Compound & Space group & Functional & Remark & Formation energy [eV per atom] & measured \\
\hline
Zr$_5$WC$_3$ & P3m1 & r2SCAN meta-GGA & - & -0.58 & - \\
YCo2SiAs & I4mm & r2SCAN meta-GGA & - & -0.79 & - \\
AuCuAl$_2$Te$_4$ & I$\bar{4}$2m & r2SCAN meta-GGA & - & -0.37 & - \\
InAl$_2$P$_2$As & P3m1 & DFT-LDA & doubtful: it includes the strain energy of another functional's geometry & -0.41 & - \\
KLaSeTe & R3m & r2SCAN meta-GGA & - & -1.93 & - \\
MgAg2SiTe4 & I-42m & HSE06 hybrid DFT & - & -0.38 & - \\
Ga$_6$BAs$_7$ & R3m & GGA-PBEsol & - & -0.18 & - \\
Ti3RuPd4 & P4/mmm & vdW-DF-cx & doubtful: it includes the strain energy of another functional's geometry & -0.66 & - \\
NiSbSe & Pmn2$_1$ & r²SCAN-L & doubtful: it includes the strain energy of another functional's geometry & -0.30 & - \\
HfTi$_3$ & P4/mmm & GGA-PBEsol & - & 0.08 & - \\
Mg$_6$TeS$_5$ & Cm & r2SCAN meta-GGA & - & -1.54 & - \\
RbBeCl$_3$ & Cmc2$_1$ & r²SCAN+D3(BJ) & doubtful: it includes the strain energy of another functional's geometry & -1.97 & - \\
YHfAl & P4/nmm & HSE06 hybrid DFT & - & -0.29 & - \\
CdGa$_4$P$_4$Se & R3m & r2SCAN meta-GGA & - & -0.53 & - \\
Cu2InAlS4 & I-4 & r2SCAN meta-GGA & - & -0.82 & - \\
PbS2 & Pa-3 & HSE06 hybrid DFT & - & -0.32 & - \\
Cd5S3SeTe & R3m & MS-PBEl & - & -0.54 & - \\
Ir$_2$CuAl & Fm$\bar{3}$m & HSE06 hybrid DFT & - & -0.46 & - \\
Ba$_2$MgS$_2$BrCl & I4mm & GGA-PBEsol & - & -2.09 & - \\
K$_2$AuI & Fm$\bar{3}$m & SCAN+rVV10 & - & -1.05 & - \\
TiPt2In & P4/mmm & PET-MAD-S 1.6 (machine-learned potential) & - & -0.79 & - \\
KNaLi2Se2 & P4mm & GGA-PBEsol & - & -1.17 & - \\
Hf$_3$Si & I4/mmm & HSE06 hybrid DFT & doubtful: it includes the strain energy of another functional's geometry & -0.25 & - \\
BaPdNiSi & R3m & BEEF-vdW & - & -0.52 & - \\
Ti$_2$ZnSn & I4/mmm & mBEEF & - & -0.36 & - \\
beta-V2N & P-31m & SCAN+rVV10 & - & -1.15 & formation enthalpy -264.5 kJ/mol (298 K) \\
NiPt$_2$Au$_9$ & C2/m & DFT-LDA & doubtful: it includes the strain energy of another functional's geometry & 0.04 & - \\
BAl4As4Sb & Imm2 & GGA-PBEsol & - & -0.12 & - \\
Hf$_2$Ir & I4/mmm & AM05 & - & -0.63 & - \\
CdAg$_2$GeSeS$_3$ & Cm & PET-MAD-S 1.6+D3(BJ) (machine-learned potential) & - & -0.45 & - \\
AlPd3 & Pm-3m & r²SCAN+D3(BJ) & - & -0.61 & - \\
SrLuPt$_2$Ga$_2$ & P$\bar{3}$m1 & vdW-DF & doubtful: it includes the strain energy of another functional's geometry & -0.98 & - \\